First-principles data

With r²SCAN, we obtain for an In atom (neighbours O at 2.06, 2.07, 2.16, 2.22 and 2.25 Å; nearest metal In at 3.15 Å; 4.41 Å from the defect) at an O vacancy (charge +1; the missing O was bonded to 1 In, 1 Ga and 1 Zn; nearest metals Ga at 1.7 Å, Zn at 2.1 Å, In at 2.2 Å, Zn at 2.8 Å and Zn at 3.0 Å) in InGaZnO4 in the amorphous phase (remark: not checked against measurements; a learned potential made the glass; this method's Ga and In couplings were 30 to 70% too small in two measured radicals; the isotropic part lacks core polarization; this form is never the stable one in HSE06) an A_iso(¹¹⁵In) of 63.1 MHz, a ¹¹⁵In HFCC (smallest-magnitude principal component) of 61.0 MHz, a principal value of A(¹¹⁵In) with the second-largest magnitude of 61.2 MHz and a principal ¹¹⁵In hyperfine coupling constant of greatest magnitude of 67.0 MHz.
Calculations on an In atom (neighbours O at 2.09, 2.14, 2.20, 2.24, 2.24 and 2.34 Å; nearest metal Ga at 2.95 Å; 4.74 Å from the defect) at an O vacancy (charge +1; the missing O was bonded to 1 In, 1 Ga and 1 Zn; nearest metals Ga at 1.9 Å, Zn at 2.0 Å, In at 2.6 Å, In at 3.1 Å and Ga at 3.4 Å) in non-crystalline In–Ga–Zn oxide with [In]:[Ga]:[Zn] = 1:2:1 with HSE06 on r2SCAN geometries (remark: not checked against measurements; a learned potential made the glass; this method's Ga and In couplings were 30 to 70% too small in two measured radicals; the isotropic part lacks core polarization; this form is never the stable one in HSE06) yield an A_iso(¹¹⁵In) of 123 MHz, a ¹¹⁵In HFCC (smallest-magnitude principal component) of 120 MHz, a principal value of A(¹¹⁵In) with the second-largest magnitude of 120 MHz and a principal ¹¹⁵In hyperfine coupling constant of greatest magnitude of 127 MHz.
With r²SCAN, we obtain for an In atom (neighbours O at 2.09, 2.09, 2.12, 2.20 and 2.47 Å; nearest metal Ga at 3.07 Å; 2.7 Å from the defect) at an O vacancy (charge +1; the missing O was bonded to 3 In and 1 Ga; nearest metals In at 1.6 Å, Ga at 2.0 Å, In at 2.5 Å, In at 2.7 Å and Zn at 3.3 Å) in non-crystalline In–Ga–Zn oxide with [In]:[Ga]:[Zn] = 3:2:1 (remark: not checked against measurements; a learned potential made the glass; it may ionize in a larger cell; this method's Ga and In couplings were 30 to 70% too small in two measured radicals; the isotropic part lacks core polarization; this form is never the stable one in HSE06) an A_iso(¹¹⁵In) of 225 MHz, a ¹¹⁵In HFCC (smallest-magnitude principal component) of 224 MHz, a principal value of A(¹¹⁵In) with the second-largest magnitude of 224 MHz and a principal ¹¹⁵In hyperfine coupling constant of greatest magnitude of 227 MHz.
Calculations on an In atom (neighbours O at 2.10, 2.11, 2.12 and 2.19 Å; nearest metal In at 2.94 Å; 2.21 Å from the defect) at an O vacancy holding one H (charge 0; as H on metal; the missing O was bonded to 3 In and 1 Ga; nearest metals In at 2.0 Å, Ga at 2.1 Å, In at 2.2 Å, In at 2.3 Å and Zn at 3.2 Å) in non-crystalline In–Ga–Zn oxide with [In]:[Ga]:[Zn] = 3:1:2 with HSE06 on r2SCAN geometries (remark: not checked against measurements; a learned potential made the glass; it may ionize in a larger cell; this method's Ga and In couplings were 30 to 70% too small in two measured radicals; the isotropic part lacks core polarization; this form is never the stable one in HSE06) yield an A_iso(¹¹⁵In) of 2050 MHz, a ¹¹⁵In HFCC (smallest-magnitude principal component) of 1978 MHz, a principal value of A(¹¹⁵In) with the second-largest magnitude of 1980 MHz and a principal ¹¹⁵In hyperfine coupling constant of greatest magnitude of 2192 MHz.
With r²SCAN, we obtain for an In atom (neighbours O at 2.15, 2.18, 2.18, 2.20, 2.23 and 2.41 Å; nearest metal Zn at 3.11 Å; 5.15 Å from the defect) at an O vacancy (charge +1; the missing O was bonded to 2 In and 1 Zn; nearest metals In at 1.5 Å, In at 2.5 Å, Zn at 2.7 Å, Ga at 3.2 Å and In at 3.5 Å) in non-crystalline In–Ga–Zn oxide with [In]:[Ga]:[Zn] = 3:1:1 (remark: not checked against measurements; a learned potential made the glass; this method's Ga and In couplings were 30 to 70% too small in two measured radicals; the isotropic part lacks core polarization; this form is never the stable one in HSE06) an A_iso(¹¹⁵In) of 92.6 MHz, a ¹¹⁵In HFCC (smallest-magnitude principal component) of 89.2 MHz, a principal value of A(¹¹⁵In) with the second-largest magnitude of 89.5 MHz and a principal ¹¹⁵In hyperfine coupling constant of greatest magnitude of 99.2 MHz.
With r²SCAN, we obtain for an In atom (neighbours O at 2.04, 2.05, 2.09 and 2.09 Å; nearest metal Ga at 2.83 Å; 4.62 Å from the defect) at an O vacancy holding one H (charge 0; as H on metal; the missing O was bonded to 2 Ga and 1 Zn; nearest metals Ga at 1.7 Å, Zn at 2.0 Å, Ga at 2.8 Å, Ga at 3.3 Å and Ga at 3.3 Å) in non-crystalline In–Ga–Zn oxide with [In]:[Ga]:[Zn] = 1:3:2 (remark: not checked against measurements; a learned potential made the glass; it may ionize in a larger cell; this method's Ga and In couplings were 30 to 70% too small in two measured radicals; the isotropic part lacks core polarization; this form is never the stable one in HSE06) an A_iso(¹¹⁵In) of 248 MHz, a ¹¹⁵In HFCC (smallest-magnitude principal component) of 235 MHz, a principal value of A(¹¹⁵In) with the second-largest magnitude of 239 MHz and a principal ¹¹⁵In hyperfine coupling constant of greatest magnitude of 271 MHz.
Calculations on an In atom (neighbours O at 2.08, 2.15, 2.18, 2.20, 2.26 and 2.31 Å; nearest metal Zn at 3.03 Å; 4.94 Å from the defect) at an O vacancy (charge +1; the missing O was bonded to 4 In; nearest metals In at 2.0 Å, In at 2.3 Å, In at 2.4 Å, In at 2.8 Å and Zn at 3.7 Å) in a-InZnO (In:Zn = 2:1) with r²SCAN (remark: not checked against measurements; a learned potential made the glass; the structure isn't a minimum in HSE06; it may ionize in a larger cell; this method's Ga and In couplings were 30 to 70% too small in two measured radicals; the isotropic part lacks core polarization; this form is never the stable one in HSE06) yield an A_iso(¹¹⁵In) of 66.3 MHz, a ¹¹⁵In HFCC (smallest-magnitude principal component) of 65.6 MHz, a principal value of A(¹¹⁵In) with the second-largest magnitude of 65.7 MHz and a principal ¹¹⁵In hyperfine coupling constant of greatest magnitude of 67.5 MHz.
With HSE06 on r2SCAN geometries, we obtain for an In atom (neighbours O at 2.09, 2.11, 2.24, 2.34 and 2.49 Å; nearest metal Zn at 2.94 Å; 1.93 Å from the defect) with the most spin in its sphere at an O vacancy (charge +1; the missing O was bonded to 1 In, 1 Ga and 1 Zn; nearest metals In at 1.9 Å, Zn at 2.2 Å, Ga at 2.8 Å, Zn at 3.1 Å and Zn at 3.3 Å) in amorphous In-Ga-Zn oxide (In:Ga:Zn = 1:1:4) (remark: not checked against measurements; a learned potential made the glass; it may ionize in a larger cell; this method's Ga and In couplings were 30 to 70% too small in two measured radicals; the isotropic part lacks core polarization; this form is never the stable one in HSE06) an A_iso(¹¹⁵In) of 4493 MHz, a ¹¹⁵In HFCC (smallest-magnitude principal component) of 4428 MHz, a principal value of A(¹¹⁵In) with the second-largest magnitude of 4431 MHz and a principal ¹¹⁵In hyperfine coupling constant of greatest magnitude of 4620 MHz.
With HSE06 on r2SCAN geometries, we obtain for an In atom (neighbours O at 2.06, 2.07, 2.10, 2.30 and 2.34 Å; nearest metal Ga at 3.08 Å; 5.64 Å from the defect) at an O vacancy (charge +1; the missing O was bonded to 1 In and 2 Zn; nearest metals Zn at 2.0 Å, Zn at 2.3 Å, In at 2.3 Å, Ga at 3.3 Å and Ga at 3.5 Å) in non-crystalline In–Ga–Zn oxide with [In]:[Ga]:[Zn] = 1:1:2 (remark: not checked against measurements; a learned potential made the glass; it may ionize in a larger cell; this method's Ga and In couplings were 30 to 70% too small in two measured radicals; the isotropic part lacks core polarization; this form is never the stable one in HSE06) an A_iso(¹¹⁵In) of 111 MHz, a ¹¹⁵In HFCC (smallest-magnitude principal component) of 110 MHz, a principal value of A(¹¹⁵In) with the second-largest magnitude of 111 MHz and a principal ¹¹⁵In hyperfine coupling constant of greatest magnitude of 111 MHz.
Calculations on an In atom (neighbours O at 2.07, 2.13, 2.14, 2.16 and 2.18 Å; nearest metal Ga at 3.06 Å; 4.21 Å from the defect) at an O vacancy (charge +1; the missing O was bonded to 1 Ga and 3 Zn; nearest metals Zn at 1.8 Å, Zn at 2.1 Å, Zn at 2.3 Å, Ga at 2.7 Å and Zn at 2.9 Å) in amorphous In-Ga-Zn oxide (In:Ga:Zn = 1:3:6) with HSE06 on r2SCAN geometries (remark: not checked against measurements; a learned potential made the glass; this method's Ga and In couplings were 30 to 70% too small in two measured radicals; the isotropic part lacks core polarization; this form is never the stable one in HSE06) yield an A_iso(¹¹⁵In) of 33.0 MHz, a ¹¹⁵In HFCC (smallest-magnitude principal component) of 32.2 MHz, a principal value of A(¹¹⁵In) with the second-largest magnitude of 32.7 MHz and a principal ¹¹⁵In hyperfine coupling constant of greatest magnitude of 34.2 MHz.
With HSE06 on r2SCAN geometries, we obtain for an In atom (neighbours O at 2.13, 2.13, 2.14, 2.23, 2.24 and 2.35 Å; nearest metal Zn at 2.98 Å; 3.66 Å from the defect) at interstitial H (charge 0; as H on metal; nearest metals Zn at 1.7 Å, Zn at 1.8 Å, In at 2.8 Å, Zn at 2.9 Å and Zn at 3.3 Å) in amorphous In-Zn oxide (In:Zn = 1:2) (remark: a learned potential made the glass; the structure isn't a minimum in HSE06; this method's Ga and In couplings were 30 to 70% too small in two measured radicals; the isotropic part lacks core polarization; this form is never the stable one in HSE06) an A_iso(¹¹⁵In) of -74.3 MHz, a ¹¹⁵In HFCC (smallest-magnitude principal component) of -73.8 MHz, a principal value of A(¹¹⁵In) with the second-largest magnitude of -74.5 MHz and a principal ¹¹⁵In hyperfine coupling constant of greatest magnitude of -74.5 MHz.
Calculations on an In atom (neighbours O at 2.12, 2.16, 2.19, 2.20, 2.30 and 2.60 Å; nearest metal In at 3.33 Å; 6.97 Å from the defect) at an O vacancy (charge +1; the missing O was bonded to 2 In and 2 Zn; nearest metals In at 2.0 Å, Zn at 2.2 Å, Zn at 2.6 Å, In at 3.2 Å and In at 3.5 Å) in non-crystalline In–Ga–Zn oxide with [In]:[Ga]:[Zn] = 4:2:3 with HSE06 on r2SCAN geometries (remark: not checked against measurements; a learned potential made the glass; it may ionize in a larger cell; this method's Ga and In couplings were 30 to 70% too small in two measured radicals; the isotropic part lacks core polarization; this form is never the stable one in HSE06) yield an A_iso(¹¹⁵In) of 189 MHz, a ¹¹⁵In HFCC (smallest-magnitude principal component) of 187 MHz, a principal value of A(¹¹⁵In) with the second-largest magnitude of 188 MHz and a principal ¹¹⁵In hyperfine coupling constant of greatest magnitude of 193 MHz.